First-principles data

- α-Al₂O₃ [R3̄c, #167], Fe substitutional on Al, charge -2, spin 3/2, about C3 symmetry: r2SCAN on HSE06 geometries N↑ − N↓ summed over all Al atoms 0.01 electrons, N↑ − N↓ summed over all Fe atoms 2.79 electrons, N↑ − N↓ summed over all O atoms 0.20 electrons
- rutile TiO₂, Al substitutional on Ti, charge +1, spin 1, about Cs symmetry: PBEsol on HSE06 geometries N↑ − N↓ summed over all Al atoms -0.01 electrons, N↑ − N↓ summed over all O atoms 2.15 electrons, N↑ − N↓ summed over all Ti atoms -0.14 electrons
- wurtzite AlN [P63mc], N on Al's site, charge -3, spin 1/2, about C1 symmetry: DD-PBE0 on HSE06 geometries N↑ − N↓ summed over all Al atoms 0.07 electrons, N↑ − N↓ summed over all N atoms 0.93 electrons
- α-quartz SiO2 [P3221], Al on Si's site next to interstitial F, charge -1, spin 1/2, about C1 symmetry: r2SCAN on HSE06 geometries N↑ − N↓ summed over all Al atoms 0.00 electrons, N↑ − N↓ summed over all F atoms 0.25 electrons, N↑ − N↓ summed over all O atoms 0.76 electrons, N↑ − N↓ summed over all Si atoms -0.01 electrons
- diamond cubic Si [Fd-3m], Al on Si's site next to a vacancy of Si, charge -1, spin 1, about D3d symmetry: PBEsol on HSE06 geometries (remark: the ground state is unsure) N↑ − N↓ summed over all Al atoms 0.06 electrons, N↑ − N↓ summed over all Si atoms 1.94 electrons
- cubic diamond (C), Al on a lattice site, charge 0, spin 1/2, about C3v symmetry: r2SCAN on HSE06 geometries N↑ − N↓ summed over all Al atoms 0.05 electrons, N↑ − N↓ summed over all C atoms 0.95 electrons
- wurtzite ZnO [P63mc], Al on Zn's site next to a vacancy of Zn, charge +1, spin 1, about Cs symmetry: DD-PBE0 on HSE06 geometries N↑ − N↓ summed over all Al atoms 0.00 electrons, N↑ − N↓ summed over all O atoms 1.95 electrons, N↑ − N↓ summed over all Zn atoms 0.05 electrons
- monoclinic HfO₂, Al substitutional on Hf complexed with a N substitutional on O, charge +3, spin 1/2, on the O site with 3 Hf at a mean 2.08 Å, about C1 symmetry: DD-PBE0 on HSE06 geometries N↑ − N↓ summed over all Al atoms 0.01 electrons, N↑ − N↓ summed over all Hf atoms 0.03 electrons, N↑ − N↓ summed over all N atoms 0.56 electrons, N↑ − N↓ summed over all O atoms 0.39 electrons